Q: What does r2SCAN give for Ti2TaMo2 (R-3m)?
A: The average DOS within approximately ±0.2 eV of the Fermi level is 1.097 states/eV per atom.

Task: estimate the vdW-DF-cx result for ScAgZn2 (Fm-3m).
Answer: average DOS within approximately ±0.2 eV of the Fermi level 0.384 states/eV per atom and average band velocity magnitude at EF 5.840 10⁵ m/s

Task: estimate the HSE06 result for a (100)-oriented surface of NiCu2Al (I4/mmm) (t_film = 7.0 Å).
Answer: average DOS within approximately ±0.2 eV of the Fermi level 0.298 states/eV per atom

Task: estimate the LDA result for Mg2Y6C (C2/m).
Answer: average DOS within approximately ±0.2 eV of the Fermi level 1.083 states/eV per atom